Simulation summary

With DFT-PBE, we obtain for KTiS2 (R-3m) (+1.5% biaxial strain in the (11-20) plane) a density of states within about 0.2 eV of the Fermi level of 0.442 states/eV per atom, a mean Fermi velocity of 1.865 10⁵ m/s, a spin polarisation near the Fermi level of 65.92 %, a largest spin moment on one atom of 0.784 μB, an energy relative to the unstrained cell of 3.135 meV/atom and a mean in-plane stress, positive in tension of 1.698 GPa.
Calculations on BaPtSi₃ (I4mm) (-1.5% uniaxial deformation along [001], cell otherwise fixed) with PW91 yield a density of states within about 0.2 eV of the Fermi level of 0.341 states/eV per atom.
With DFT (LDA), we obtain for CoNiCu (P3m1) (+1.5% biaxial (101̄0) strain at constant perpendicular cell length) a density of states within about 0.2 eV of the Fermi level of 1.074 states/eV per atom, a mean Fermi velocity of 2.932 10⁵ m/s, a spin polarisation near the Fermi level of -64.86 %, a largest spin moment on one atom of 1.471 μB, an energy relative to the unstrained cell of 7.373 meV/atom and a mean in-plane stress, positive in tension of 7.373 GPa.
With DFT-PBE, we obtain for PtAu (P-6m2) a density of states within about 0.2 eV of the Fermi level of 0.544 states/eV per atom and a mean Fermi velocity of 6.730 10⁵ m/s.
Calculations on Hf3Pt (P63/mmc) (at 10 GPa) with DFT-PBE yield a density of states within about 0.2 eV of the Fermi level of 0.946 states/eV per atom.
With PW91, we obtain for NiSi (P63/mmc) (started as NiAs type) a density of states within about 0.2 eV of the Fermi level of 0.442 states/eV per atom and a mean Fermi velocity of 6.970 10⁵ m/s.
Calculations on RuIrGeSi (P4mm) with optB88-vdW yield a density of states within about 0.2 eV of the Fermi level of 0.534 states/eV per atom and a mean Fermi velocity of 4.451 10⁵ m/s.
With DFT (LDA), we obtain for ReSTe (P63mc) a density of states within about 0.2 eV of the Fermi level of 0.769 states/eV per atom.
Calculations on Na₂Al₂SiPb (P4mm) with DFT (LDA) (remark: doubtful) yield a density of states within about 0.2 eV of the Fermi level of 0.199 states/eV per atom.
With DFT-PBEsol, we obtain for BaSrRu₂O₆ (Amm2) (ε_biax = +1% in the (010) plane) a density of states within about 0.2 eV of the Fermi level of 0.644 states/eV per atom, an energy relative to the unstrained cell of 2.670 meV/atom and a mean in-plane stress, positive in tension of 3.624 GPa.
Calculations on YGa₃N₄ (Pmmm) with RPBE (remark: doubtful) yield a density of states within about 0.2 eV of the Fermi level of 0.056 states/eV per atom.
Calculations on Ti2SiGe (C2/m) (-3.6% biaxial strain in the (010) plane) with DFT-PBE yield a density of states within about 0.2 eV of the Fermi level of 0.495 states/eV per atom, an energy relative to the unstrained cell of 25.30 meV/atom and a mean in-plane stress, positive in tension of -7.377 GPa.
Calculations on CoAg (P63/mmc) with DFT (LDA) yield a density of states within about 0.2 eV of the Fermi level of 1.285 states/eV per atom, a mean Fermi velocity of 2.745 10⁵ m/s, a spin polarisation near the Fermi level of -75.47 % and a largest spin moment on one atom of 1.635 μB.
Calculations on FePtNi2 (Pmma) (-2.4% uniaxial strain along [100]) with RPBE yield a density of states within about 0.2 eV of the Fermi level of 0.729 states/eV per atom, a spin polarisation near the Fermi level of -55.82 % and a largest spin moment on one atom of 2.961 μB.
With PW91, we obtain for Pt₂GeSi (Pmn2₁) a density of states within about 0.2 eV of the Fermi level of 0.246 states/eV per atom.
Calculations on TaWMoS₆ (P3m1) (ε_biax = +1.5% in the (0001) plane) with vdW-DF-cx yield a density of states within about 0.2 eV of the Fermi level of 0.274 states/eV per atom.
With DFT-PBE, we obtain for TaNb₂CN₂ (Immm) (ε_biax = +3% in the (001) plane) a density of states within about 0.2 eV of the Fermi level of 0.466 states/eV per atom, an energy relative to the unstrained cell of 32.57 meV/atom and a mean in-plane stress, positive in tension of 15.11 GPa.
Calculations on MnVBi₂Br₂ (Pm) with revPBE (remark: not the ground state) yield a density of states within about 0.2 eV of the Fermi level of 0.596 states/eV per atom, a spin polarisation near the Fermi level of 16.65 % and a largest spin moment on one atom of 3.804 μB.
With WC, we obtain for Li₂Pd (P6/mmm) a density of states within about 0.2 eV of the Fermi level of 0.233 states/eV per atom, a mean Fermi velocity of 8.615 10⁵ m/s, a Drude plasma energy (mean over directions) of 5.974 eV, a Drude plasma energy (in the basal plane) of 4.589 eV, a Drude plasma energy (along c) of 8.060 eV and a resistivity times mean free path, ρλ (mean over directions) of 12.57 10⁻¹⁶ Ω m².
With LAK, we obtain for SrAuMnAs₂ (I4̄m2) a density of states within about 0.2 eV of the Fermi level of 0.254 states/eV per atom, a spin polarisation near the Fermi level of 61.04 % and a largest spin moment on one atom of 4.120 μB.
Calculations on Pt3NiSi4 (Pm) (-2% biaxial strain in the (001) plane) with revPBE yield a density of states within about 0.2 eV of the Fermi level of 0.290 states/eV per atom.
With DFT-PBE, we obtain for Ni5CoSn2 (Amm2) (at 5 GPa) a density of states within about 0.2 eV of the Fermi level of 0.818 states/eV per atom, a spin polarisation near the Fermi level of -33.04 % and a largest spin moment on one atom of 0.681 μB.
With DFT-PBEsol, we obtain for Tl₂Ga₂SbBi₃ (Pm) (ε_biax = -2.4% in the (001) plane) a density of states within about 0.2 eV of the Fermi level of 0.482 states/eV per atom, an energy relative to the unstrained cell of 4.271 meV/atom and a mean in-plane stress, positive in tension of -0.559 GPa.
With PBE+D3(BJ), we obtain for WHfSe₂Te₂ (P6̄m2) (-1% strain applied along the [112̄0] axis) a density of states within about 0.2 eV of the Fermi level of 0.562 states/eV per atom, an energy relative to the unstrained cell of 0.407 meV/atom and a uniaxial stress, positive in tension of -0.599 GPa.